Computed values

With RPBE//r²SCAN+rVV10, we obtain for the reaction O(surface) + 1/2 S2(g) → S(surface) + 1/2 O2(g) on S-substituted monoclinic HfO$_2$(-111) (6.9 O/nm² replaced, initially bare surface) (1.31 nm² cell) (remark: not checked against measurements; a rebuilt layer, which a real surface needn't reach) an average reaction energy from zero to this coverage of 1.91 eV.
With RPBE//r²SCAN+rVV10, we obtain for the reaction NH3(g) → N(surface) + 3/2 H2(g) on initially bare Ir(111), after adsorbing 15.7 N per nm² (0.76 nm² cell) (remark: r2SCAN+rVV10 missed its lab check; a rebuilt layer, which a real surface needn't reach) an average reaction energy from zero to this coverage of 1.96 eV.
With r²SCAN+rVV10, we obtain for the reaction HCl(g) → HCl(surface, split or whole) on HCl/AlN(10-10) (2.2 molecules nm⁻² adsorbed on the clean surface) (0.93 nm² cell) (remark: not checked against measurements) an average reaction energy from zero to this coverage of -3.71 eV and a mean differential reaction energy over the coverage step from 1.1 per nm² to this coverage of -3.93 eV.
Calculations on the reaction HCl(g) → HCl(surface, split or whole) on initially bare Si(100), with buckled dimers (p(2×2)), after adsorbing 5.1 HCl per nm² (1.18 nm² cell) with rev-vdW-DF2//r²SCAN+rVV10 (remark: r2SCAN+rVV10 missed its lab check on metals; a rebuilt layer, which a real surface needn't reach) yield an average reaction energy from zero to this coverage of -2.10 eV and a mean differential reaction energy over the coverage step from 3.4 per nm² to this coverage of -0.83 eV.
With rev-vdW-DF2//r²SCAN+rVV10, we obtain for the reaction 1/2 Cl2(g) → Cl(surface) on Cl-adsorbed Cu(111) (θ = 6.1 Cl/nm², initially adsorbate-free surface) (0.66 nm² cell) (remark: r2SCAN+rVV10 missed its lab check) an average reaction energy from zero to this coverage of -1.96 eV and a mean differential reaction energy over the coverage step from 4.6 per nm² to this coverage of -2.00 eV.
Calculations on the reaction OH(surface) + 1/2 Br2(g) → Br(surface) + 1/2 O2(g) + 1/2 H2(g) on hydroxylated bixbyite In$_2$O$_3$(111) [3.4 bridging OH nm⁻², 1.1 OH nm⁻² → Br] (1.78 nm² cell) with HSE06//r²SCAN+rVV10 (remark: not checked against measurements) yield an average reaction energy from zero to this coverage of 0.83 eV.
With RPBE//r²SCAN+rVV10, we obtain for the reaction H(surface) + 1/2 I2(g) → I(surface) + 1/2 H2(g) on Si$_{0.5}$Ge$_{0.5}$(100)-2×1 with one H per dimer atom, post-replacement of 0.8 H/nm² with I (1.23 nm² cell) (remark: r2SCAN+rVV10 missed its lab check on metals; one random arrangement of the alloy) an average reaction energy from zero to this coverage of -0.81 eV.
With r²SCAN+rVV10, we obtain for the reaction 1/2 N2(g) → N(surface) on N-adsorbed Al(111) (θ = 7.3 N/nm², initially adsorbate-free surface) (0.83 nm² cell) (remark: this method missed its lab check; a rebuilt layer, which a real surface needn't reach) an average reaction energy from zero to this coverage of -1.79 eV and a mean differential reaction energy over the coverage step from 4.8 per nm² to this coverage of -1.89 eV.
Calculations on the reaction OH(surface) + 1/2 F2(g) → F(surface) + 1/2 O2(g) + 1/2 H2(g) on β-Si3N4(0001) with 6.0 OH and 6.0 NH per nm², after replacing 0.7 OH per nm² by F (1.50 nm² cell) with rev-vdW-DF2//r²SCAN+rVV10 (remark: not checked against measurements; the starting surface has a lower form) yield an average reaction energy from zero to this coverage of -0.58 eV.
With RPBE//r²SCAN+rVV10, we obtain for the reaction O(surface) + 2 HF(g) → 2 F(surface) + H2O(g) on SiO$_2$(101) (α-cristobalite, starting termination 4.9 F/nm², then O → 2 F at 3.7 sites/nm²) (1.63 nm² cell) (remark: not checked against measurements) an average reaction energy from zero to this coverage of -0.63 eV and a mean differential reaction energy over the coverage step from 2.5 per nm² to this coverage of -0.48 eV.
Calculations on the reaction H(g) → H(surface) on rearranged form of bare β-Ga2O3(010), after adsorbing 7.3 H per nm² (1.37 nm² cell) with r²SCAN+rVV10 (remark: not checked against measurements; a rebuilt layer, which a real surface needn't reach) yield an average reaction energy from zero to this coverage of -2.99 eV.
With RPBE//r²SCAN+rVV10, we obtain for the reaction O(surface) + 2 HCl(g) → 2 Cl(surface) + H2O(g) on Al$_2$O$_3$ (amorphous, initially bare) after 2-for-1 substitution of Cl for O at 0.9 O sites per square nanometer (1.11 nm² cell) (remark: not checked against measurements; a rebuilt layer, which a real surface needn't reach; one patch of a glass that a learned potential made) an average reaction energy from zero to this coverage of -1.72 eV.
Calculations on the reaction HBr(g) → Br(surface) + 1/2 H2(g) on (010)-oriented NiSi (Pnma axes, b shortest) with 14.2 bromine atoms per square nanometer adsorbed on its previously bare surface (1.13 nm² cell) with rev-vdW-DF2//r²SCAN+rVV10 (remark: not checked against measurements; a rebuilt layer, which a real surface needn't reach; the starting surface has a lower form) yield an average reaction energy from zero to this coverage of -0.83 eV.
Calculations on the reaction HF(g) → HF(surface, split or whole) on restructured pre-fluorinated rutile TiO$_2$(110) carrying terminal and bridge-bonded F, following adsorption of 0.9 HF molecules per nm² (1.15 nm² cell) with rev-vdW-DF2//r²SCAN+rVV10 (remark: not checked against measurements; sensitive to the slab's thickness) yield an average reaction energy from zero to this coverage of -0.83 eV.
Calculations on the reaction HBr(g) → HBr(surface, split or whole) on HBr/InP(110) (4.1 molecules nm⁻² adsorbed on the clean surface) (1.47 nm² cell) with r²SCAN+rVV10 (remark: this method missed its lab check on metals) yield an average reaction energy from zero to this coverage of -1.94 eV and a mean differential reaction energy over the coverage step from 2.0 per nm² to this coverage of -2.01 eV.
Calculations on the reaction 1/2 O2(g) → O(surface) on O adsorbed on clean NiAl(110), coverage 17.3 nm⁻² (0.92 nm² cell) with RPBE//r²SCAN+rVV10 (remark: r2SCAN+rVV10 missed its lab check; a rebuilt layer, which a real surface needn't reach; r2SCAN+rVV10's magnetism here may be an artefact) yield an average reaction energy from zero to this coverage of -3.50 eV and a mean differential reaction energy over the coverage step from 13.0 per nm² to this coverage of -3.81 eV.